formula; case; functional; remark; result
a Si vacancy near the interface of Si4O5N2 on Si(001); 5.0 Å into the Si from interface 2, at a site bonded to 4 Si; HISS; "one site in one model; the defect moves or rebonds away from this site; a nearby site is lower; a lower state of another sort isn't counted; the same calculation in HSE06 missed its lab check"; thermodynamic transition level ε(0/-1) relative to the Si valence band maximum 0.68 eV
t-ZrO2; Zr-site Pd; DFT-r2SCAN; -; "Bader charge of the Pd atom in charge state +6 1.74 e; Bader charge of the Pd atom in charge state +3 1.62 e; Bader charge of the Pd atom in charge state +2 1.57 e; Bader charge of the Pd atom in charge state 0 1.54 e; Bader charge of the Pd atom in charge state -2 0.89 e; Bader charge of the Pd atom in charge state -3 0.55 e"